Calculated properties

| compound | case | functional | remark | result |
|---|---|---|---|---|
| unsupported 6-cation-layer HfO2 (010) slab cleaved from the monoclinic P21/c phase | with 2 adsorbed H2O per face in a 26 Å² surface unit cell | one-shot HSE06 on r2SCAN+rVV10 orbitals and geometries | this method missed its lab check; sensitive to the arrangement of H; the k-mesh can miss a band edge | ionisation energy (from the bulk band edge, mean of both faces) 6.69 eV |
| unsupported 5-cation-layer ZrO2 (111) slab cleaved from the monoclinic P21/c phase | with 1 adsorbed HF per face in a 49 Å² surface unit cell | r2SCAN+rVV10 | not checked against measurements; sensitive to the arrangement of H; the k-mesh can miss a band edge | ionisation energy (mean of both faces) 7.60 eV; electron affinity (mean of both faces) 3.31 eV; theoretical band gap (counting any surface states) 4.29 eV |
| isolated slab with 8 metal-atom layers built from bulk P42/nmc Hf0.5Zr0.5O2 in the (100) orientation | hkl relative to a 3.6 Å × 3.6 Å × 5.2 Å cell, alternating Hf and Zr cation planes, each surface covered with 3 H2O per 37 Å² cell | r2SCAN+rVV10 | the same calculation in HSE06 missed its lab check; it may have no barrier to the lower form; some molecules are loosely bound and turn easily; sensitive to the arrangement of H; only metastable; the k-mesh can miss a band edge | ionisation energy (from the bulk band edge, mean of both faces) 6.63 eV |